Simulation summary

- NaAs4O6Br (Pnma): r2SCAN+rVV10 theoretical band gap of the monolayer 3.78 eV, theoretical monolayer direct band gap 3.91 eV
- (112̄0) Sr₃MgPtO₆ surface (R3̄c, no. 167), terminated by 2 Sr, with 2 O beneath, from the bulk band edges: HSE E_vac − E_CBM -0.50 eV